Y5Os4Ge10 (P4/mbm) / DFT (r2SCAN) / computed energy band gap: 0.00 eV
InNb3S6 (P6_3/mcm) / DFT (r2SCAN) / computed energy band gap: 0.00 eV
Ba2AgAu4Sn3 (P-4m2) / DFT (r2SCAN) / Vzz(Ba): -1.71 ×10²¹ V/m² / ηQ(Ba): 0.36 / unsigned quadrupole coupling constant (QCC) of Ba: 9.75 MHz / highest zero-field quadrupole resonance frequency of the Ba nuclei: 4.98 MHz / Vzz(Ag): 7.73 ×10²¹ V/m² / ηQ(Ag): 0.00
La2Pd3GaAs4 (P-4m2) / DFT (r2SCAN) / ρλ along the worst axis: 43.0 ×10⁻¹⁶ Ω m²
ZrCu2Al4 (P2_1/m) / DFT (r2SCAN) / C11: 159 GPa / C12: 68.3 GPa / C13: 84.4 GPa / C22: 241 GPa / C23: 61.3 GPa / C33: 230 GPa
ZrNi6Zn5 (P2/m) / DFT (r2SCAN) / spectral reflectance R(λ) at 450 nm: 50 % / spectral reflectance R(λ) at 550 nm: 56 % / spectral reflectance R(λ) at 633 nm: 56 % / spectral reflectance R(λ) at 650 nm: 57 %
lanthanum dialuminide (P6/mmm) / DFT (r2SCAN) / number of electrons in occupied 5d states per La atom: 2.1 / mean energy of the filled lanthanum 5d states measured from the Fermi level: -1.46 eV / number of electrons in occupied 4f states per La atom: 0.1 / mean energy of the filled lanthanum 4f states measured from the Fermi level: -1.32 eV / number of electrons in occupied 3p states per Al atom: 2.3 / mean energy of the filled aluminum 3p states measured from the Fermi level: -1.98 eV
Y2Sc3Si4 (P21/c) / DFT (r2SCAN) / Y 4d projected DOS at the Fermi level (states/eV per Y atom): 0.90 / Sc 3d projected DOS at the Fermi level (states/eV per Sc atom): 1.20 / Si 3p projected DOS at the Fermi level (states/eV per Si atom): 0.21